First-principles data

| Compound | Symmetry | Functional | Result |
|---|---|---|---|
| Mg₃NiPd₂Ga₃ | P6̄2m, No. 189 | r2SCAN | interband imaginary permittivity ε″ at 3 eV 10; interband imaginary permittivity ε″ at 5 eV 5.5 |
| AuICl₄ | C2/c, No. 15 | r2SCAN+rVV10 | shortest Au–Cl bond length 2.28 Å; shortest I–Cl bond length 2.55 Å |
| Y2Cu2Au | P4/mbm | r2SCAN | computed bandgap 0.00 eV |
| Y5Te5Se2 | C2/m | r2SCAN+rVV10 | real part of the dielectric function at 633 nm 8.4; ε″(633 nm) 1.2 |
| ThV₂Si₂C | P4/mmm, No. 123 | r2SCAN | thorium electric field gradient (V_zz) -31.8 ×10²¹ V/m²; electric field gradient asymmetry η at the thorium nucleus 0.00; modulus of the thorium nuclear quadrupole coupling e²Qq/h 2389 MHz; maximum thorium nuclear quadrupole resonance (NQR) frequency 717 MHz; vanadium electric field gradient (V_zz) -7.44 ×10²¹ V/m²; electric field gradient asymmetry η at the vanadium nucleus 0.91 |
| NaGd(SO₄)₂ | P2₁/m, No. 11 | r2SCAN | mean Na Bader volume 8.7 Å3; mean Gd Bader volume 14.3 Å3; mean S Bader volume 3.4 Å3; mean O Bader volume 15.7 Å3 |
| NiSn₂ | Cmce, No. 64 | r2SCAN | bare plasma frequency ω_pl 5.01 eV; root mean square (RMS) electron velocity on the Fermi surface 7.05 ×10⁵ m/s; product of electrical resistivity ρ and carrier mean free path λ 14.8 ×10⁻¹⁶ Ω m²; ω_p,min 3.84 eV; largest principal plasma frequency 5.59 eV; best-axis ρλ 12.7 ×10⁻¹⁶ Ω m² |
| TlSbF6 | R-3m | r2SCAN | VB1–VB2 splitting 1.45 eV |
| LiBaBi | P6₃/mmc, No. 194 | r2SCAN+rVV10 shifted to the HSE06 gap | computed absorption onset relative to the band gap 0.11 eV; direct optical absorption onset E_onset at 10 μm⁻¹ 1.90 eV; direct-transition absorption coefficient α(589 nm) 21 per μm; maximum theoretical PV efficiency for a 0.5-micrometer-thick absorber (direct absorption only) 28.7 % |
| TiMnFeSi | F4̄3m, No. 216 | r2SCAN | average Ti Bader charge 1.27 e; average Mn Bader charge -0.25 e; average Fe Bader charge -0.60 e; average Si Bader charge -0.42 e |
| NiRhGa₂ | P4/mmm, No. 123 | r2SCAN | bandwidth of hyperbolic dispersion 0.00 eV; average interband ε₂ between 800 and 2500 nm 28 |
| AuGeS | Pca2₁, No. 29 | r2SCAN | bare plasma frequency ω_pl 2.83 eV; root mean square (RMS) electron velocity on the Fermi surface 4.58 ×10⁵ m/s; product of electrical resistivity ρ and carrier mean free path λ 30.7 ×10⁻¹⁶ Ω m²; ω_p,min 2.27 eV; largest principal plasma frequency 3.52 eV; best-axis ρλ 21.3 ×10⁻¹⁶ Ω m² |
| CuRuO₄ | Pnc2, No. 30 | r2SCAN+U | density of states at the Fermi level 0.37 per eV per atom |
| ordered Hf₀.₅Zr₀.₅Cu | P4/mmm, No. 123 | r2SCAN | bare plasma frequency ω_pl 4.16 eV; root mean square (RMS) electron velocity on the Fermi surface 4.29 ×10⁵ m/s; product of electrical resistivity ρ and carrier mean free path λ 13.5 ×10⁻¹⁶ Ω m²; ω_p,min 3.28 eV; largest principal plasma frequency 4.54 eV; best-axis ρλ 11.5 ×10⁻¹⁶ Ω m² |
| BaAl₄O₇ | Pnma, No. 62 | r2SCAN | barium electric field gradient (V_zz) -9.23 ×10²¹ V/m²; electric field gradient asymmetry η at the barium nucleus 0.35; modulus of the barium nuclear quadrupole coupling e²Qq/h 52.7 MHz; maximum barium nuclear quadrupole resonance (NQR) frequency 26.9 MHz |
| La₆Rh₂Sn | C2/m, No. 12 | r2SCAN | reflectivity (450 nm) 52 %; reflectivity (550 nm) 55 %; reflectivity (633 nm) 58 %; reflectivity (650 nm) 58 % |
| Sr₂ZnGe₂Si | P6₃/mmc, No. 194 | r2SCAN | Zn 3d orbital occupancy per atom 10; band center ε_3d − E_F of occupied Zn states -7.70 eV; Ge 4s orbital occupancy per atom 1.5; band center ε_4s − E_F of occupied Ge states -8.96 eV; Ge 4p orbital occupancy per atom 3.1; band center ε_4p − E_F of occupied Ge states -3.27 eV |
| Tb₂MgPd₂ | P4/mbm, No. 127 | r2SCAN | unscreened free-carrier plasma energy ħω_p 3.85 eV; unscreened plasma energy (minimum over polarisation directions) 3.32 eV; ħω of the lowest plasmon 11.17 eV; plasmonic FOM (−Re ε/Im ε) at 633 nm 0.41; absorptance averaged over the solar spectrum in the opaque limit 38 %; visible light transmittance of a 10 nm film 33 % |
| CH₃O₄PZn | R3̄, No. 148 | r2SCAN+rVV10 | linear pressure coefficient of E_g 79.0 meV/GPa; computed slope of E_g versus the natural logarithm of volume -3.29 eV; computed logarithmic volume derivative of the minimum direct bandgap -3.26 eV; hydrostatic bulk modulus 41.7 GPa |
| MgZrIrPd | F4̄3m, No. 216 | r2SCAN | unscreened free-carrier plasma energy ħω_p 5.56 eV; ħω of the lowest plasmon 12.74 eV; plasmonic FOM (−Re ε/Im ε) at 633 nm 0.27; absorptance averaged over the solar spectrum in the opaque limit 40 %; visible light transmittance of a 10 nm film 41 %; average interband ε₂ between 800 and 2500 nm 36 |
| HfZrGeC | P-6m2 | HSE06 | computed bandgap 0.00 eV |
| Ba₃VO₆ | Cmc2₁, No. 36 | r2SCAN shifted to the HSE06 gap | static index of refraction (electronic only) 2.18; high-frequency dielectric constant ε_∞ 4.77; long-wavelength Δn 0.848; 589 nm birefringence 0.980; direct optical absorption onset E_onset at 1 μm⁻¹ 1.22 eV; computed absorption onset relative to the band gap 0.10 eV |
| Au₆Zn₂In | C2/m, No. 12 | r2SCAN | In 5p orbital occupancy per atom 2.4; band center ε_5p − E_F of occupied In states -3.62 eV |
| RbYPuCl₆ | P3̄1c, No. 163 | r2SCAN+rVV10 | atomic volume 33.2 A^3/atom |